DFT results

* gamma-Na₂MoO₄: HSE06 computed band gap Eg 5.83 eV; vs measured: Na2MoO4 (Fd-3m): optical gap = 4.57 eV (absorption edge from [F(R)hv]^2 plot, UV-Vis diffuse reflectance)
* thallium zirconium telluride (Tl₂Zr₃Te₆) (C2/m): HSE06 computed band gap Eg 0.00 eV
* FeSb₃O₇ (P2₁): HSE06 computed band gap Eg 2.55 eV
* copper tin arsenide (CuSn₂As₃) (Cc): r²SCAN+rVV10 computed band gap Eg 0.00 eV
* CaSmAlO4 (I4mm): HSE06 (remark: 4f levels left out) computed band gap Eg 4.90 eV
* manganese indium silicide (MnInSi) (I4/mmm): HSE06 computed band gap Eg 0.00 eV
* barium tin oxide (BaSnO₂) (C2/c): DD-r²SCANH with spin-orbit coupling computed band gap Eg 3.36 eV
* BaAl4S7 (Pmn21): HSE06 computed band gap Eg 4.15 eV